At the a mean-field microkinetic model on rev-vdW-DF2 (worse than guessing on published processes) level, thermal ALD of Ir on Ir(111) from Ir(EtCp)(chd), then chd (doses: 10 Pa for 2 s then 100 Pa for 10 s, with 5 s purges, chd: 1,3-cyclohexadiene) (remark: this model missed its lab check; the model has no sink for the precursor's carbon, so any that stays limits growth; no growth of Ir, with solid C favoured; that may be false, as this functional puts deposition too far uphill) shows a net Ir gain per ALD cycle at a substrate temperature of 300 °C of 0.00 atoms/nm² and a net Ir gain per ALD cycle at a substrate temperature of 400 °C of 0.00 atoms/nm².